## AlInN₂ (#156), in the unit cell of GaAlN₂
GGA-PBEsol results
average nearest-neighbour interatomic distance: 1.873 Å
In-site bond length averaged over the 4 nearest neighbours: 2.004 Å

## GeSSe, 2D form, in-plane εxx = εyy = +1.5%
GGA-PBEsol results
average nearest-neighbour interatomic distance: 2.481 Å
height difference Δz between the highest and lowest atoms: 2.867 Å
minimum first-shell distance around S: 2.454 Å
maximum first-shell bond length around sulfur: 2.454 Å